Simulation summary

HgSb2Se2Cl2 in C2/m, No. 12 was studied in optB88-vdW, where its transverse elastic wave velocity in the polycrystal equals 1.371 km/s and its θ_D from the mean sound velocity equals 152.1 K.
BeCd4STe4 in Imm2, No. 44 was studied in SCAN (remark: doubtful: it includes the strain energy of another functional's geometry), where its formation energy equals -0.47 eV/atom.
CsRhSe2 in R3m, No. 160 was studied in PBEsol, where its θ_D from the mean sound velocity equals 242.9 K.
CrAlSe3 in Cmc21 was studied in r2SCAN+rVV10, where its formation energy equals -0.92 eV/atom.
Within r²SCAN, Nb6Cu5Rh in C2/m, No. 12 is found to have a density of states N(E) averaged over approximately E_F ± 0.4 eV of 0.724 states/eV per atom, a largest normal-mode wavenumber at the simulation cell's Brillouin-zone center of 278.7 cm⁻¹ and an excess enthalpy over a mechanical mixture of P2/m NbRh and P2/m NbCu of -4.658 meV/atom.
Within PBEsol, ZrW3O8 in P1 (remark: doubtful: the cell and its end members may not have kept one structure) is found to have an excess enthalpy over a mechanical mixture of P21/c ZrO2 and P21/c WO2 of 65.91 meV/atom.
Li2Ga2Se3Te in C2, No. 5 (ε_biax = +1% in the (010) plane) was studied in PBEsol (remark: without LO-TO splitting), where its ω_max(Γ) equals 338 cm⁻¹.
NaAg2GaCl6 in R3, No. 146 was studied in r²SCAN, where its frequency of the lowest Γ-point optical mode (negative values denote imaginary frequencies) equals 34.76 cm⁻¹.
ScPdCuSn in F-43m, No. 216 was studied in LDA, where its elastic stiffness coefficient c44 equals 76.31 GPa and its ν_VRH equals 0.381.
Within GAM, LuAlBr6 in C2, No. 5 is found to have an average high-frequency dielectric constant of 3.473 and a zero-frequency electronic refractive index (directional average) of 1.864.
Within HISS, Sc2YAl2N5 in R3m, No. 160 is found to have a frequency of the lowest Γ-point optical mode (negative values denote imaginary frequencies) of 119.3 cm⁻¹.
Cd2AsCl in I-42d, No. 122 was studied in HSE06, where its ρ_calc equals 4.643 g/cc, its mean nearest-neighbour distance equals 2.630 angstrom, its unit-cell parameter a equals 6.090 angstrom, its c equals 12.93 angstrom and its mean distance between the chlorine site and the 4 closest atoms equals 2.841 angstrom.